Simulation summary

| Compound | Functional | d_min(C–Cu), adsorbate C to surface Cu [Å] | Longest carbon-carbon bond length in the adsorbate [Å] | d(C–H) in the adsorbate [Å] |
|---|---|---|---|---|
| CH2CC adsorbed on Cu(111) | rev-vdW-DF2 | 1.92 | 1.41 | 1.09 |